Computed values

a (100)-oriented Ag3Zr2 surface [P4/nmm] (thickness t = 3.5 Å) was studied in PBEsol, where its work function φ equals 3.81 eV.

Within HSE06, the (010) facet of YbBr2 (ytterbium(II) bromide) [Pnnm] (thickness t = 13.5 Å) (remark: 4f levels left out) is found to have an IP of 8.25 eV.

Cu5FeAg10 [I4mm] (far configuration) was studied in PBEsol (remark: doubtful), where its defect–defect interaction energy (negative if attractive) equals 0.268 eV.

Within PBEsol, a neutral platinum-on-silver antisite (Pt_Ag) (next to 2 Ag and 10 Pt) in Ag3Pt13 [Amm2] (Pt-rich environment, 32 atoms per supercell) is found to have a ΔE_f of 0.16 eV.

Within HISS, a (110) thin film of ScRbO2 (around 10 Å in thickness, indices relative to the ordered structure's axes) is found to have a calculated E_g^dir of 4.587 eV.

Within r²SCAN+SOC, a (10-10)-oriented RhScAs surface [P-62m] (thickness t = 17.0 Å) is found to have a work function φ of 3.51 eV.

Within HSE06, a neutral indium vacancy (V_In) (5-fold site) in Sn3In8Sr3 [C2/m] (supercell size: 28 atoms) is found to have a mean density of states in a window of roughly ±0.4 eV centred on E_F of 0.366 states/eV per atom.

Within PBEsol, AlGaO2 [Imm2] is found to have a density of 4.037 g/cm3, an average nearest-neighbor distance of 1.930 Å, an average bond length from Ga to its 4 closest atoms of 2.055 Å and an average bond length from Al to its 4 closest atoms of 1.892 Å.

Cd substituting for Ca (4-fold site) in Ca5Sn3H [Fmmm] (1 in 20) was studied in PBEsol, where its mean density of states in a window of roughly ±0.4 eV centred on E_F equals 0.401 states/eV per atom.

Hf3Ti4C3N4 [I4mm] was studied in M11-L, where its mean density of states in a window of roughly ±0.4 eV centred on E_F equals 0.358 states/eV per atom.

Carbon incorporated on the nitrogen sublattice (C_N) (site 4 of 4) in GaIn5N6 [R3] (1/12 substitution) was studied in r2SCAN, where its unit-cell edge length a equals 6.039 Å, its lattice constant c equals 17.06 Å, its average distance from the dopant site to its 4 nearest neighbors equals 2.133 Å and its relative change in mean atomic volume equals 0.763 %.

Within r2SCAN, a neutral copper-on-zinc antisite (Cu_Zn) (5-fold site) in AlZn3Cu4Ca2 [P-4m2] (supercell size: 30 atoms) is found to have a mean density of states in a window of roughly ±0.4 eV centred on E_F of 0.418 states/eV per atom.

A 2D sheet of Sb2SeTe2 [P-1] (thickness 1 layer) was studied in PET-OMAD-S+D3(BJ) (machine-learned potential), where its E_f equals -0.02 eV atom⁻¹.

a (10-10)-oriented Co5W surface [P-62m] (thickness t = 11.3 Å) was studied in HSE06, where its calculated E_g equals 0.00 eV.

Cd3MgSSe3 [P1] was studied in HSE06, where its cell volume per atom equals 27.4 Å³ per atom.

Within PET-OMat-S (machine-learned potential), a neutral carbon vacancy (V_C) (next to 4 Nb and 2 Ta) in NbTaHfC3 [P4mm] (relative to the pure elements, supercell of 48 atoms) is found to have a ΔE_f of 0.08 eV.